Calculated properties

Ga3AlSbP3 in Pm
functional: DFT-r2SCAN
mean nearest-neighbour (NN) distance of gallium for a coordination number of 4: 2.447 Å

ordered Sc0.25Al0.75N in P3m1, under biaxial strain of +0.5% in the (0001) plane
functional: DFT-HSE06
computed bandgap: 4.2 eV

Cd4S4SnTe in R3m
functional: TASK
computed bandgap: 0.0 eV

magnesium zinc sulfide (Mg2ZnS3) in Cc
functional: DFT-PBEsol
lowest zone-center optical phonon frequency (negative if imaginary): 72.64 cm-1
average high-frequency dielectric constant: 4.704
polarization-averaged long-wavelength refractive index: 2.169

SrAg3Ga intermetallic in I4mm
functional: DFT-r2SCAN
lowest zone-center optical phonon frequency (negative if imaginary): 12.05 cm-1

CaLaCoGa in F-43m
functional: HSEsol
remark: not the ground state
computed bandgap: 0.0 eV

H3I3Se3TiZr2 in Cm
functional: PET-OMAD-S+D3(BJ) (machine-learned potential)
formation energy per atom: -1.1 eV/atom

ordered Sr0.75Ca0.25Se2 in P2
functional: AM05
remark: doubtful: the gap is so narrow that the bands may be inverted
me*: 0.12 m_0

barium aluminum tantalum oxide (Ba2AlTaO6) in Fm-3m, +1.5% axial strain in the [001] direction
functional: DFT-r2SCAN
lowest zone-center optical phonon frequency (negative if imaginary): 136.6 cm-1
average lattice thermal conductivity at 300 K: 7.593 W/m-K
κL perpendicular to c at 300 K: 7.741 W/m-K
κL,c(300 K): 7.299 W/m-K
Tr(κL)/3 at 300 K with zero isotopic mass variance: 7.620 W/m-K

LiSrP in P-6m2, -1.2% biaxial strain in the (11-20) plane
functional: DFT (LDA)
lowest zone-center optical phonon frequency (negative if imaginary): 143.2 cm-1

As5P3 in P1
functional: HSE06+D3(BJ)
remark: doubtful: it includes the strain energy of another functional's geometry
formation energy per atom: 0.1 eV/atom

Cs2SeI4 in I4/mmm
functional: DFT-HSE06
computed bandgap: 2.6 eV

rhodium germanide (RhGe2) in Fm-3m
functional: DFT-PBEsol
formation energy per atom: -0.4 eV/atom

ordered WS1.5Te0.5 in Imm2
functional: vdW-DF-C09
remark: doubtful: it includes the strain energy of another functional's geometry
formation energy per atom: -0.8 eV/atom

B4 OZn, strained +4.5% in shear between [0001] and [1-100]
functional: rSCAN
energy relative to the unstrained structure: 2.926 meV/atom
σ_shear: 1.758 GPa

VGa intermetallic in Cmcm, under biaxial strain of -1.5% in the (001) plane
functional: DFT-HSE06
lowest zone-center optical phonon frequency (negative if imaginary): -71.89 cm-1